Computed values

Formula  Space group  Case  Functional  Remark  Defect formation enthalpy ΔHf [eV]
Cl6 In2 Rb1 Sc1  R3  neutral native chlorine interstitial, 30-atom cell, from the pure elements  HSE06 hybrid DFT  doubtful: it includes the strain energy of another functional's geometry  -0.09
Co1 Cu1 Ni14  Amm2  neutral copper-on-nickel antisite (site 6 of 7), 48-atom cell, from the pure elements  r2SCAN meta-GGA  -  0.24